Calculated properties

Formula, Symmetry, System, Method, Computed width of the largest electronic gap close to E_F [eV], Computed occupied-unoccupied gap [eV], measured
4H-zinc monosulfide, -, "mercury-on-zinc substitution (Hg_Zn) (site 2 of 2), 1 in 16", r2SCAN+rVV10, 2.362, 2.362, "undoped ZnS (4H, P63mc): band gap = 3.85 eV"
alpha-P3N5, C2/c, "As substituting for N (site 2 of 3), 1 in 20", r2SCAN meta-GGA, 2.676, 2.676, "P3N5 (amorphous): optical gap = 5.1 eV (film, approximate value)"